Compound, Symmetry, Functional, Result
Ca2MnAl2Si3O13, P21/m, r2SCAN+U, manganese 3d occupation number per atom 4.7; DOS-weighted average of E − E_VBM over occupied Mn 3d states -5.77 eV; aluminum 3p occupation number per atom 0.7; DOS-weighted average of E − E_VBM over occupied Al 3p states -4.75 eV; silicon 3p occupation number per atom 0.9; DOS-weighted average of E − E_VBM over occupied Si 3p states -5.46 eV
Zr7As2P2, Imm2, r²SCAN, zirconium 4d occupation number per atom 3.2; normalized first moment of the occupied Zr 4d projected density of states about E_F -1.96 eV; arsenic 4s occupation number per atom 1.5; normalized first moment of the occupied As 4s projected density of states about E_F -11.51 eV; arsenic 4p occupation number per atom 3.8; normalized first moment of the occupied As 4p projected density of states about E_F -3.62 eV
Sr2Ag4Zn3Sn, P-4m2, r²SCAN, silver 4d occupation number per atom 9.9; normalized first moment of the occupied Ag 4d projected density of states about E_F -5.16 eV; zinc 3d occupation number per atom 10; normalized first moment of the occupied Zn 3d projected density of states about E_F -7.50 eV; tin 5s occupation number per atom 1.7; normalized first moment of the occupied Sn 5s projected density of states about E_F -7.33 eV
AgAu3Al, P21/c, r²SCAN, silver 4d occupation number per atom 9.8; normalized first moment of the occupied Ag 4d projected density of states about E_F -4.77 eV; gold 5d occupation number per atom 9.7; normalized first moment of the occupied Au 5d projected density of states about E_F -4.85 eV; aluminum 3p occupation number per atom 2.4; normalized first moment of the occupied Al 3p projected density of states about E_F -4.29 eV
Ca2CuRh3O8, Cm, r2SCAN+U, copper 3d occupation number per atom 9.4; DOS-weighted average of E − E_VBM over occupied Cu 3d states -3.48 eV; rhodium 4d occupation number per atom 7.2; DOS-weighted average of E − E_VBM over occupied Rh 4d states -2.65 eV; oxygen 2p occupation number per atom 5.0; DOS-weighted average of E − E_VBM over occupied O 2p states -4.04 eV
Rb2K4Co2O5, P42/mnm, r2SCAN+U, rubidium 4p occupation number per atom 6.0; DOS-weighted average of E − E_VBM over occupied Rb 4p states -11.70 eV; potassium 3p occupation number per atom 5.9; DOS-weighted average of E − E_VBM over occupied K 3p states -13.63 eV; cobalt 3d occupation number per atom 7.2; DOS-weighted average of E − E_VBM over occupied Co 3d states -2.97 eV
PbMn3(PO4)3, Imma, r2SCAN+U, lead 6s occupation number per atom 2.0; DOS-weighted average of E − E_VBM over occupied Pb 6s states -6.22 eV; lead 6p occupation number per atom 0.8; DOS-weighted average of E − E_VBM over occupied Pb 6p states -4.44 eV; manganese 3d occupation number per atom 5.1; DOS-weighted average of E − E_VBM over occupied Mn 3d states -2.83 eV
Ti2V4C3P3, C2/c, r²SCAN, phosphorus 3p occupation number per atom 3.7; normalized first moment of the occupied P 3p projected density of states about E_F -4.07 eV